At the optB88-vdW//r2SCAN+rVV10 level, the reaction Ru(CO)3(chd·H)* + H2 → Ru(CO)2(chd·H)(H2)* + CO on amorphous TiO2 with 4.1 OH per nm², carrying the product of O-H* + Ru(chd)(CO)3 → O-Ru(CO)3(chd·H)* (1.46 nm² surface unit cell) (remark: not checked against measurements; a lower path may exist; one patch of a glass that a learned potential made; the ligand could probably leave far faster unaided) shows a ΔE‡ (from the adsorbed state) of 1.34 eV and a TS energy relative to separated reactants of 1.21 eV.
According to HSE06-D3(BJ)//r2SCAN+rVV10, the reaction Ru(acac)2(CO)2 → RuC12H14O6* (in which its C bonds to the surface's O; Ru(acac)2(CO)2 = bis(acetylacetonato)dicarbonylruthenium) on hydroxylated monoclinic ZrO₂(-111) with 4.5 bridging OH nm⁻² (1.33 nm² surface unit cell) (remark: r2SCAN+rVV10 missed its lab check on barriers; crowded by its periodic images; includes a rearrangement of the surface; the adsorbed molecule has a nearly broken bond; the saddle may be that of another motion) has a ΔE‡ (from the adsorbed state) of 2.67 eV.
According to HSE06-D3(BJ)//r2SCAN+rVV10, the reaction C6H15Si* + H2O → C6H16OSi + H* at a full inhibitor layer of butyl(dimethylamino)dimethylsilane (bound by SiMe2(nBu)(NMe2) + H* → SiC6H15* + C2H7N; 2.5 per nm²) on amorphous HfO₂ film surface with an areal OH density of 6.7/nm² (1.19 nm² surface unit cell) (remark: r2SCAN+rVV10 missed its lab check on layers' densities and losses; one patch of a glass that a learned potential made; the saddle may be that of another motion) has a ΔE‡ (from the adsorbed state) of 1.23 eV and a TS energy relative to separated reactants of 0.34 eV.
At the optB88-vdW//r2SCAN+rVV10 level, the reaction N-H* + MoOCl4 → N-MoCl4(OH)* on low-cristobalite SiO₂(101) carrying 4.9 surface-bound NH₂ species per nm² (1.63 nm² surface unit cell) (remark: r2SCAN+rVV10 missed its lab check on barriers; other bonds change too; the saddle may be that of another motion; the slab has a lower form; the surface is metastable, as it has a lower form) shows a ΔE‡ (from the adsorbed state) of 1.44 eV and a TS energy relative to separated reactants of 0.12 eV.
According to optB88-vdW//r2SCAN+rVV10, the reaction C4H10O3P* + H* → BuPO3H2 at a full inhibitor layer of butylphosphonic acid (bound by BuPO3H2 + OH* → PC4H10O3* + H2O; 1.4 per nm²) on amorphous WO3 with 4.1 OH per nm² (a model of tungsten's native oxide) (1.46 nm² cell) (remark: r2SCAN+rVV10 missed its lab check on layers' densities and losses; one patch of a glass that a learned potential made; the reference surface relaxed to a lower form) has an activation energy of 0.16 eV, a ΔE_rxn (adsorbed products) of 0.14 eV, a ΔE_rxn (separated products) of 2.67 eV and an energy cost of desorbing the volatile by-product of 2.53 eV.
According to rev-vdW-DF2//r2SCAN+rVV10, the reaction C2H3O2* → C2H3O* + O* at a full inhibitor layer of acetic acid (bound by AcOH → C2H3O2* + ½ H2; 5.2 per nm²) on bare cubic TaN(100), distorted (1.54 nm² cell) (remark: r2SCAN+rVV10 missed its lab check on layers' densities and losses; a structure isn't fully relaxed; the ideal slab's distortion is peculiar to this cell) has an activation energy of 2.14 eV.
At the r2SCAN+rVV10 level, the reaction HfCp(NMe2)3 → Hf(NMe2)3* + C5H5* (HfCp(NMe2)3 = (cyclopentadienyl)tris(dimethylamido)hafnium) on bare WC(0001) with W termination (0.88 nm² surface unit cell) (remark: this method missed its lab check on barriers; a higher saddle may lie on the way; crowded by its periodic images) shows a ΔE‡ (from the adsorbed state) of 1.53 eV and a TS energy relative to separated reactants of -1.96 eV.
According to optB88-vdW//r2SCAN+rVV10, the reaction Ru(tmm)(CO)3 → C7H5O3Ru* + H* (by C-H scission; Ru(tmm)(CO)3 = tricarbonyl(trimethylenemethane)ruthenium) on bare Cu(110) slab (1.08 nm² surface unit cell) (remark: r2SCAN+rVV10 missed its lab check on barriers; a higher saddle may lie on the way; the adsorbed molecule has a nearly broken bond) has a ΔE‡ (from the adsorbed state) of 1.16 eV.
At the ωB97M-V//r2SCAN+rVV10 level, the reaction Hf(MeCp)2Me(OMe) → Hf(MeCp)2(OMe)* + Me* (with one of the surface's OH pulled off it and onto the Hf in the product's settled form, so that the unit has no bond to the surface; Hf(MeCp)2Me(OMe) = methoxo(methyl)bis(methylcyclopentadienyl)hafnium) on amorphous InGaZnO₄ film surface with an areal OH density of 6.9/nm² (1.16 nm² surface unit cell) (remark: r2SCAN+rVV10 missed its lab check on barriers; one patch of a glass that a learned potential made; the slab has a lower form) shows a ΔE‡ (from the adsorbed state) of 0.59 eV and a TS energy relative to separated reactants of -1.10 eV.
According to optB88-vdW//r2SCAN+rVV10, the reaction Mo(CO)6 → Mo(CO)5* + CO* at a full inhibitor layer of 3-hexyne (bound by hexyne → C6H9* + ½ H2; 2.8 per nm²) on TiN(100) (clean surface) (1.78 nm² surface unit cell) (remark: not checked against measurements; from a constrained structure, not a true saddle; its electronic state is in doubt) has a ΔE‡ (from the adsorbed state) of 1.29 eV.
According to r2SCAN+rVV10, the reaction MoOCl3* + H2 → MoHCl3(OH)* on non-crystalline Ta₂O₅ with 4.7 OH nm⁻², on which O-H* + MoOCl₄ → O-MoOCl₃* + HCl has taken place (1.27 nm² surface unit cell) (remark: not checked against measurements; one patch of a glass that a learned potential made; the precursor's own reaction is doubtful; the slab has a lower form) has a ΔE‡ (from the adsorbed state) of 1.89 eV, a TS energy relative to separated reactants of 1.81 eV and an energy change from isolated reactants to adsorbed products, surface annealed of 0.53 eV.
At the optB88-vdW//r2SCAN+rVV10 level, the reaction C5H9O2* + H2O → tBuCOOH + OH* at a full inhibitor layer of pivalic acid (bound by tBuCOOH → C5H9O2* + ½ H2; 3.8 per nm²) on bare Ru(0001) slab (1.57 nm² surface unit cell) (remark: r2SCAN+rVV10 missed its lab check on layers' densities and losses) shows a ΔE‡ (from the adsorbed state) of 0.81 eV, a TS energy relative to separated reactants of -0.13 eV, an energy change of reaction from isolated reactants to adsorbed products of -0.16 eV, an energy of the separated products relative to the separated reactants of 1.05 eV, an overall reaction energy, separated reactants to separated products (annealed surface) of 0.82 eV and an energy cost of desorbing the volatile by-product of 1.21 eV.
At the rev-vdW-DF2//r2SCAN+rVV10 level, the reaction Ru(EtCp)2 → Ru(EtCp)* + EtCp* (Ru(EtCp)2 = bis(ethylcyclopentadienyl)ruthenium) on bare Ta(110) slab (1.23 nm² surface unit cell) (remark: r2SCAN+rVV10 missed its lab check on barriers; a higher saddle may lie on the way; the adsorbed molecule has a nearly broken bond) shows a ΔE‡ (from the adsorbed state) of 0.73 eV.
At the r2SCAN+rVV10 level, the reaction C4H9S* + H2 → BuSH + H* at a full inhibitor layer of butanethiol (bound by BuSH + OH* → C4H9S* + H2O; 3.8 per nm²) on disordered RuO2 layer on Ru(0001), with 3.8 OH per nm² (a model of ruthenium's native oxide) (1.57 nm² cell) (remark: this method missed its lab check on layers' densities and losses; a structure isn't fully relaxed; its electronic state is in doubt; one patch of a glass that a learned potential made) shows a ΔE‡ (from the adsorbed state) of 1.27 eV and a TS energy relative to separated reactants of 0.85 eV.
According to rev-vdW-DF2//r2SCAN+rVV10, the reaction Ru(tmm)(CO)3 → Ru(tmm)(CO)2* + CO (Ru(tmm)(CO)3 = tricarbonyl(trimethylenemethane)ruthenium) on SiC (4H polytype, (0001) surface, one H bound to each top Si) (0.98 nm² surface unit cell) (remark: r2SCAN+rVV10 missed its lab check on barriers; on the hexagonally stacked one of this polytype's two terraces) has a ΔE‡ (from the adsorbed state) of 1.90 eV and a TS energy relative to separated reactants of 1.59 eV.
At the optB88-vdW//r2SCAN+rVV10 level, the reaction Ru(C5H5)(C5H4)* + H2 → RuH(C5H4)* + CpH on wurtzite CoO(0001) with 5.7 bridging OH per nm² (a model of cobalt's native oxide), carrying the product of RuCp2 → C10H9Ru* + H* (by C-H scission, and then H2O leaves to the gas, taking the surface's OH with it) (1.40 nm² cell) (remark: not checked against measurements; the precursor's own reaction is doubtful; this method nearly closes the oxide's gap) shows a ΔE‡ (from the adsorbed state) of 1.93 eV, a TS energy relative to separated reactants of 1.83 eV, an energy change of reaction from isolated reactants to adsorbed products of 1.74 eV, an energy of the separated products relative to the separated reactants of 2.49 eV and an energy cost of desorbing the volatile by-product of 0.75 eV.
At the optB88-vdW//r2SCAN+rVV10 level, the reaction Hf(OiPr)4 → C12H27HfO4* + H* (by C-H scission; Hf(OiPr)4 = tetraisopropoxohafnium) on bare Co(0001) slab (1.47 nm² surface unit cell) (remark: r2SCAN+rVV10 missed its lab check on barriers) shows a ΔE‡ (from the adsorbed state) of 0.84 eV and a TS energy relative to separated reactants of -1.41 eV.
According to HSE06-D3(BJ)//r2SCAN+rVV10, the reaction Mo(cht)(CO)2* + H2 → MoH(cht)(CO)2* + H* (with that H on an atom that held the fragment) on amorphous MoO3 with 4.1 OH per nm² (a model of molybdenum's native oxide), carrying the product of Mo(cht)(CO)3 → Mo(cht)(CO)2* + CO (1.46 nm² surface unit cell) (remark: not checked against measurements; a higher saddle may lie on the way; a lower path may exist; a spin crossing wasn't calculated; one patch of a glass that a learned potential made; the adsorbed and transition states count from slightly different forms of the surface; the precursor's own reaction is doubtful; the reference surface relaxed to a lower form; the surface rearranged as it relaxed) has a ΔE‡ (from the adsorbed state) of 1.81 eV.
According to HSE06-D3(BJ)//r2SCAN+rVV10, the reaction Si-H* + Si3H8 → Si-SiH3* + SiH3(SiH3) on Si(110) covered by a monolayer of hydrogen (one atom bound to each uppermost Si) (1.25 nm² surface unit cell) (remark: r2SCAN+rVV10 missed its lab check on barriers) has a ΔE‡ (from the adsorbed state) of 2.37 eV and a TS energy relative to separated reactants of 1.87 eV.
According to rev-vdW-DF2//r2SCAN+rVV10, the reaction Ru(EtCp)2 → Ru(EtCp)* + EtCp* (Ru(EtCp)2 = bis(ethylcyclopentadienyl)ruthenium) on NiAl(110) (clean surface) (0.92 nm² surface unit cell) (remark: r2SCAN+rVV10 missed its lab check on barriers; a lower path may exist; crowded by its periodic images) has a ΔE‡ (from the adsorbed state) of 1.91 eV and a TS energy relative to separated reactants of 1.05 eV.
According to r2SCAN+rVV10, the reaction MoO2Cl2 → MoOCl2* + O* on (2×1) oxygen-covered Mo(110) surface (½ ML in threefold sites) (1.12 nm² surface unit cell) (remark: this method missed its lab check on barriers; a bond of the adsorbed molecule is much longer than in the gas; a higher saddle may lie on the way) has a ΔE‡ (from the adsorbed state) of 0.35 eV.
According to optB88-vdW//r2SCAN+rVV10, the reaction MoF6 → MoF5* + F* on adsorbate-free (111) surface of CoSi₂ whose outermost trilayer is Si-Co-Si (1.10 nm² surface unit cell) (remark: r2SCAN+rVV10 missed its lab check on barriers; a higher saddle may lie on the way; a lower path may exist; a structure isn't fully relaxed; includes a rearrangement of the surface; other bonds change too; the adsorbed molecule has a nearly broken bond; the saddle covers only part of the step; the saddle may be that of another motion) has a ΔE‡ (from the adsorbed state) of 0.03 eV.
According to rev-vdW-DF2//r2SCAN+rVV10, the reaction Mo(CO)6 → MoC5O5* + CO* on unpassivated (010)-oriented NiSi (Pnma axes, with b the smallest lattice constant) (1.13 nm² surface unit cell) (remark: r2SCAN+rVV10 missed its lab check on barriers; the slab has a lower form) has a ΔE‡ (from the adsorbed state) of 0.97 eV and a TS energy relative to separated reactants of -0.10 eV.
At the r2SCAN+rVV10 level, the reaction C8H18O3P* → C8H18O2P* + O* at a full inhibitor layer of octylphosphonic acid (bound by OctPO3H2 → PC8H18O3* + ½ H2; 5.4 per nm²) on bare W(110) slab (1.48 nm² surface unit cell) (remark: this method missed its lab check on layers' densities and losses; an unconfirmed saddle; the saddle covers only part of the step) shows an activation energy of 0.93 eV.
At the optB88-vdW//r2SCAN+rVV10 level, the reaction MoOCl3* + H2 → MoHCl3(OH)* on Cu₂O(100) with 5.6 bridging OH/nm² standing in for copper's native oxide, carrying the product of the reaction O-H* + MoOCl₄ → O-MoOCl₃* + HCl (1.43 nm² surface unit cell) (remark: not checked against measurements; the precursor's own reaction is doubtful) shows a ΔE‡ (from the adsorbed state) of 1.66 eV, a TS energy relative to separated reactants of 1.54 eV and an energy change of reaction from isolated reactants to adsorbed products of 0.74 eV.
At the rev-vdW-DF2//r2SCAN+rVV10 level, the reaction MoCl5 → MoCl4* + Cl* on bare β-Mo2N(001) (1.44 nm² cell) (remark: r2SCAN+rVV10 missed its lab check on barriers; its electronic state is in doubt; r2SCAN+rVV10's magnetism here may be an artefact; the slab has a lower form) shows a ΔE‡ (from the adsorbed state) of 0.32 eV and a TS energy relative to separated reactants of -6.10 eV.
According to r2SCAN+rVV10, the reaction C4H9S* → C4H9* + S* at a full inhibitor layer of butanethiol (bound by BuSH → C4H9S* + ½ H2; 5.7 per nm²) on bare Ir(111) slab (1.59 nm² surface unit cell) (remark: this method missed its lab check on layers' densities and losses) has an activation energy of 0.66 eV.
According to rev-vdW-DF2//r2SCAN+rVV10, the reaction Ru(dmbd)(CO)3 → RuC9H10O3* (in which the surface's O-H bond parts; Ru(dmbd)(CO)3 = tricarbonyl(2,3-dimethylbutadiene)ruthenium) on hydroxylated hexagonal La2O3(0001), with 10.0 OH per nm² (1.20 nm² cell) (remark: r2SCAN+rVV10 missed its lab check on barriers; the slab has a lower form; the surface has many forms, and lower ones may exist) has a ΔE‡ (from the adsorbed state) of 0.56 eV and a TS energy relative to separated reactants of -0.08 eV.
At the optB88-vdW//r2SCAN+rVV10 level, the reaction Si-H* + RuCp2 → Si-Ru(C5H5)* + CpH (with further changes of bonds; RuCp2 = bis(cyclopentadienyl)ruthenium) on Si0.5Ge0.5(100)-(2×1), with one H on each dimer atom (1.22 nm² cell) (remark: r2SCAN+rVV10 missed its lab check on barriers; one random arrangement of the alloy) shows a ΔE‡ (from the adsorbed state) of 1.67 eV and a TS energy relative to separated reactants of 0.98 eV.
According to optB88-vdW//r2SCAN+rVV10, the reaction C3H9Si* → CH3* + C2H6Si* at a full inhibitor layer of (dimethylamino)trimethylsilane (bound by SiMe3(NMe2) → SiC3H9* + C2H6N*; 1.3 per nm²) on pristine C54-TiSi₂(001) (1.57 nm² surface unit cell) (remark: r2SCAN+rVV10 missed its lab check on layers' densities and losses; the slab has a lower form) has an activation energy of 1.07 eV.
According to HSE06-D3(BJ)//r2SCAN+rVV10, the reaction Si-H* + Ru(EtCp)2 → Si-Ru(EtCp)* + EtCpH (Ru(EtCp)2 = bis(ethylcyclopentadienyl)ruthenium) on β-Si₃N₄(0001) slab with coverages of 6.0 nm⁻² for Si-H and 6.0 nm⁻² for NH (1.50 nm² surface unit cell) (remark: r2SCAN+rVV10 missed its lab check on barriers) has a ΔE‡ (from the adsorbed state) of 2.86 eV and a TS energy relative to separated reactants of 1.93 eV.